With HSE06, we obtain for the (110) surface of Rh4PtGa5 (space group P4/mmm) (8.3 Å film) (remark: doubtful: it includes the strain energy of another functional's geometry) a surface energy per unit area of 1.43 J/m^2.
Calculations on the (100) surface of Pd7Au5 (space group C2/m) (19.2 Å film) with EAM (force field) yield a surface energy per unit area of 1.28 J/m^2.
With AM05, we obtain for the (001) surface of La3Co (space group Pnma) (9.7 Å film) (remark: doubtful: it includes the strain energy of another functional's geometry) a surface energy per unit area of 1.19 J/m^2.
With GGA-PBEsol, we obtain for the (100) surface of YScAs (space group P4/nmm) (4.1 Å film) a surface energy per unit area of 1.27 J/m^2.
With LDA, we obtain for the (100) facet of Ga2 Mg1 N4 Si1 (space group I4̄2m) (11.4 Å film) (remark: doubtful: it includes the strain energy of another functional's geometry) a surface energy per unit area of 3.54 J/m^2.
Calculations on the (100) facet of Pu₂Ni₂Sn intermetallic (space group P4/mbm) (10.5 Å film) with HSE06 (remark: not the ground state; doubtful: it includes the strain energy of another functional's geometry) yield a surface energy per unit area of 1.16 J/m^2.
Calculations on the (010) facet of ZrMo₂B₄ (zirconium molybdenum boride) (space group Immm) (8.2 Å film) with GGA-PBEsol yield a surface energy per unit area of 3.76 J/m^2.
With rev-vdW-DF2, we obtain for the (100) surface of Ca2Ni2Zn (space group Immm) (6.1 Å film) (remark: doubtful: it includes the strain energy of another functional's geometry) a surface energy per unit area of 1.10 J/m^2.
Calculations on the (101̄1) facet of Ni₃Cu₂ intermetallic (space group R3̄m) (6.4 Å film) with EAM (force field) yield a surface energy per unit area of 2.92 J/m^2.
With r²SCAN, we obtain for the (100) surface of Ti4N5 (space group I4/m) (6.6 Å film) a surface energy per unit area of 1.66 J/m^2.
Calculations on the (112̄0) facet of Al2 As1 Ga2 P3 (space group P3m1) (3.9 Å film) with LDA (remark: doubtful: it includes the strain energy of another functional's geometry) yield a surface energy per unit area of 0.76 J/m^2.
With HSE06, we obtain for the (100) facet of Cl4 Cs2 F2 Ge1 (space group I4/mmm) (7.0 Å film) a surface energy per unit area of 0.08 J/m^2.
With HSE06, we obtain for the (10-10) surface of MgSc2SnO6 (space group P-3m1) (5.8 Å film) a surface energy per unit area of 0.85 J/m^2.
Calculations on the (010) facet of Sr₂CaIr intermetallic (space group Pnma) (4.8 Å film) with r²SCAN yield a surface energy per unit area of 0.50 J/m^2.
With r2SCAN+rVV10, we obtain for the (001) facet of YScInN₃ (yttrium scandium indium nitride) (space group P4/nmm) (13.9 Å film) a surface energy per unit area of 1.16 J/m^2.
Calculations on the (010) facet of PdNiAu₂Sn₆ intermetallic (space group P2₁/c) (9.6 Å film) with GGA-PBEsol yield a surface energy per unit area of 0.75 J/m^2.
Calculations on the (110) facet of AuAlS₂ (gold aluminum sulfide) (space group P2/c) (9.4 Å film) with r²SCAN yield a surface energy per unit area of 0.68 J/m^2.
With HSE06, we obtain for the (110) facet of MnRuCoGa intermetallic (space group F4̄3m) (6.1 Å film) (remark: doubtful: it includes the strain energy of another functional's geometry) a surface energy per unit area of 1.48 J/m^2.
With GGA-PBEsol, we obtain for the (001) surface of Au2GeSb (space group Pmmn) (14.8 Å film) a surface energy per unit area of 0.44 J/m^2.
Calculations on the (112̄0) facet of V₂Ru₃Ge₂ (vanadium ruthenium germanide) (space group R3m) (8.3 Å film) with HSE06 (remark: doubtful: it includes the strain energy of another functional's geometry) yield a surface energy per unit area of 2.44 J/m^2.
With HSE06, we obtain for the (010) surface of In2AlBSb4 (space group Cm) (4.3 Å film) (remark: doubtful: it includes the strain energy of another functional's geometry) a surface energy per unit area of 0.31 J/m^2.
With MACE-MPA-0 (machine-learned potential), we obtain for the (100) facet of Co₂PtSi₂ (cobalt platinum silicide) (space group P4/mbm) (16.5 Å film) a surface energy per unit area of 1.76 J/m^2.
With GGA-PBEsol, we obtain for the (100) facet of NiFe intermetallic (space group P4/nmm) (3.7 Å film) a surface energy per unit area of 2.79 J/m^2.
With GGA-PBEsol, we obtain for the (100) facet of Fe₃PtNi₂ intermetallic (space group Cmmm) (5.4 Å film) a surface energy per unit area of 2.64 J/m^2.
Calculations on the (110) facet of MgHf₂Ir₃ intermetallic (space group P4/mmm) (4.4 Å film) with r²SCAN yield a surface energy per unit area of 1.85 J/m^2.
Calculations on the (100) facet of Hf₂CoSn intermetallic (space group P2₁/m) (5.4 Å film) with r2SCAN+rVV10 (remark: doubtful: it includes the strain energy of another functional's geometry) yield a surface energy per unit area of 1.62 J/m^2.
With GGA-PBEsol, we obtain for the (100) facet of Cu1 In2 P1 Se2 (space group I4̄m2) (8.2 Å film) a surface energy per unit area of 0.52 J/m^2.
Calculations on the (101̄0) facet of LaCuGa intermetallic (space group P6̄2m) (18.2 Å film) with r²SCAN yield a surface energy per unit area of 1.09 J/m^2.
With GGA-PBEsol, we obtain for the (100) facet of K2NiF4-type Ca₂SiO₄ (7.1 Å film) a surface energy per unit area of 1.21 J/m^2.
With HSE06, we obtain for the (010) facet of BaO₃ (barium oxide) (space group Aea2) (14.3 Å film) a surface energy per unit area of 0.38 J/m^2.
With MS-PBEl, we obtain for the (110) facet of S2 Sc3 Te2 (space group C2/m) (10.7 Å film) (remark: doubtful: it includes the strain energy of another functional's geometry) a surface energy per unit area of 0.55 J/m^2.
With HISS, we obtain for the (110) facet of SrZrPt₂ intermetallic (space group P4/mmm) (9.6 Å film) (remark: doubtful: it includes the strain energy of another functional's geometry) a surface energy per unit area of 0.90 J/m^2.